First-principles data

[Stillinger-Weber (force field)] ordered CdS0.5Te0.5 in P3m1, no. 156, +0.75% isotropic strain within the (0001) plane: energy relative to the unstrained structure = 0.951 meV/atom, mean biaxial stress (tension positive) = 0.699 GPa
[PET-OMat-S (machine-learned potential)] ordered Ge0.125Si0.875 in Pm, no. 6, [010]–[100] shear strain: +3%: lowest optical phonon frequency at Γ (imaginary shown as negative) = 86.06 1/cm
[HSE06@PBE] ordered Cs0.5Rb0.5MgBr3 in P-6m2, no. 187: theoretical smallest direct gap = 5.061 eV
[GW (G0W0@PBE)] MgTiNi2Bi2 in R3m, no. 160, +2% isotropic strain within the (0001) plane (remark: doubtful: the step to a band edge, which was taken from another method's bands, may not hold here): theoretical band gap = 0.00 eV